First-principles data

## complex between the products WOBrF₃ and HF of the gas-phase WOF₄ + HBr protolysis, spin-zero state
ωB97X-D3(BJ) results
tungsten–fluorine distance for the bond that the reaction cleaves: 2.50 Å
Mayer bond order (MBO) of the W–F bond cleaved during the reaction: 0.18
hydrogen–bromine distance for the bond that the reaction cleaves: 2.61 Å
Mayer bond order (MBO) of the H–Br bond cleaved during the reaction: 0.03
d(W–Br) for the bond formed by the reaction: 2.47 Å
bond order (Mayer) of the W–Br bond formed on going from reactants to products: 0.98

## entrance-channel complex of the gas-phase WO(OH)₃F + H₂O → WO(OH)₄ + HF protolysis, spin-zero state
ωB97X-D3(BJ) results
tungsten–fluorine distance for the bond that the reaction cleaves: 1.92 Å
Mayer bond order (MBO) of the W–F bond cleaved during the reaction: 0.89
hydrogen–oxygen distance for the bond that the reaction cleaves: 0.97 Å
Mayer bond order (MBO) of the H–O bond cleaved during the reaction: 0.96
d(W–O) for the bond formed by the reaction: 2.44 Å
bond order (Mayer) of the W–O bond formed on going from reactants to products: 0.27

## the transition state of the gas-phase protolysis WOF4 + (CH3)3CNH2 → WO((CH3)3CNH)F3 + HF, singlet path
ωB97X-D3(BJ) results
distance between the W and F atoms of the bond being broken: 2.60 Å
Mayer bond index of the breaking W···F bond: 0.15
distance between the H and N atoms of the bond being broken: 2.19 Å
Mayer bond index of the breaking H···N bond: 0.04
W-N distance (forming bond): 1.96 Å
Mayer bond index for the forming W-N bond: 1.09